Computed values

[HSE06] monoclinic hafnium(IV) oxide, interstitial Co atom (Co_{i}), charge +3, spin 1, about Ci symmetry, nucleus: O with 4 Hf at 2.15 to 2.27 Å, 2.58 Å from the atom with the most spin, mean of 2 alike: ¹⁷O A-tensor eigenvalue of smallest magnitude = -4.75 MHz, ¹⁷O HFC principal value Aii (second largest in magnitude) = -4.78 MHz, largest-magnitude principal value of the ¹⁷O hyperfine tensor = -15.9 MHz, core correction A1c to the ¹⁷O Fermi-contact hyperfine coupling = 2.63 MHz